ferroelectric orthorhombic HfO₂, Sc–Zr complex (Sc_{Hf}–Zr_{Hf}), charge 0, spin 1/2, about C1 symmetry, nucleus: O with 1 Sc at 2.16 Å and 2 Hf at 2.24 to 2.25 Å, with the most spin / r2SCAN on HSE06 geometries (remark: the electron may be partly the host's own; in a test radical the isotropic part was over 25% off the all-electron value) / ¹⁷O isotropic hyperfine coupling constant -88.1 MHz / uniaxial hyperfine constant b of the oxygen-17 nucleus (A∥ = a + 2b) -109 MHz
diamond cubic Si, Si interstitial, μ_tot(q = +1) = 1 μB, μ_tot(q = 0) = 0 μB, q = 0 in a metastable atomic configuration / HSE06 + one-dimensional multiphonon theory (remark: one charge is never the lowest (negative U); one vibration describes it poorly; from an extrapolated curve; such values missed their lab check badly, and real capture can be far faster) / σ_p(T = 450 K) for direct multiphonon capture of a hole at a defect of charge 0 1.5e-15 cm² / hole capture coefficient C_p at room temperature by direct multiphonon capture, initial charge state 0 1.9e-08 cm³/s / E_a(σ_p) near 300 K, q = 0 before capture 0.02 eV
4 Co atoms clustered on an α-cristobalite SiO₂(101) surface having 4.9 single surface hydroxyls (one OH per Si) per nm², energetically best mounded or standing shape / r2SCAN+rVV10 / minimum intra-cluster Co-Co bond length 2.19 Å / nearest-neighbor distance to a surface O atom 1.99 Å / q_B(cluster) 0.15 e / net spin magnetisation of the cluster by Hirshfeld partitioning 8.0 μB / cluster/support interaction energy with the isolated cluster kept at its adsorbed geometry (positive for attraction) 1.81 eV
gas-phase formation of MoBr₃Cl and BBrCl₂ from MoBr₄ and BCl₃ via ligand exchange / r2SCAN-D4//ωB97X-D3(BJ) (remark: not checked against measurements; one step's saddle wasn't found in DFT) / H(TS) − H(separated reactants) at 298 K for triplet step 2 of 2 25.3 kJ mol⁻¹
scission by HF(aq) with HCl(aq) of the Si–N bond in the Si(NHSiH₃)F₂-NHSiH₃ cluster model of SiN_x, with 3 extra water molecules treated explicitly, 1 mol L⁻¹ preassembled etchant, via an associative pathway / PBE0-D3(BJ)/SMD//B3LYP-D4 (remark: this method missed its lab check; ωB97M-V's Si-N barriers are far below those from measured etch rates) / ΔG‡ at 25 °C (maximum rise in G from the reactants or any prior minimum) 54.0 kJ mol⁻¹ / log10 of the reaction rate per bond in 1/s from the Eyring equation at 25 °C with the preassociated etchant complex at 1 M 3.3
Ge•(Si₂Ge) dangling bond near the relaxed Si₀.₂₅Ge₀.₇₅(001)/SiO₂ boundary, 0.9 Å into the Si0.25Ge0.75 from interface 1, total charge 0, reaction: Ge• + H2O → Ge-OH + H / r2SCAN + transition-state theory with a kT/h prefactor (remark: one path at one site in one model; the released atom ends up bonded, not free; not checked against measurements) / lg(k_f/s⁻¹), ZPE-corrected, at 125 °C 3.2 / lg(k_f/s⁻¹), ZPE-corrected, at 400 °C 7.4
non-crystalline ZnSnO₃, reaction Zn-O + H2O → Zn-OH + H-O of one molecule with one Zn-O bond, at one 1.98 Å bond picked for a low product, with the attacked Zn bonded to 5 O, and the leaving O to 2 Zn and 2 Sn at angles of 94°, 102° and 108° to the bond / r2SCAN+rVV10 (remark: a learned potential made the glass; other bonds change too; the attacked bond doesn't fully break) / ΔE_ZPE at the TS (vs. free gas + empty glass) 0.01 eV / zero-point energy correction to the reaction energy (relative to the free gas and the empty glass) 0.07 eV
wurtzite ZnO (P63mc), Ag on Zn's site next to Mg on Zn's site, charge +1, spin 1, about C1 symmetry, nucleus: Zn with 4 O at 1.95 to 2.02 Å, 3.41 Å from the atom with the most spin / r2SCAN on HSE06 geometries (remark: the isotropic part lacks core polarization) / a_iso(⁶⁷Zn) -5.64 MHz / Zn-67 anisotropic HFCC A_dip (A∥ = A_iso + 2A_dip) -0.74 MHz